Calculated properties

## C40 NbSi2, (0001) surface, 8.8 Å slab
GGA-PBE results
workfunction: 4.13 eV
observed: NbSi2 (P6222): work function = 4.19 eV (298 K)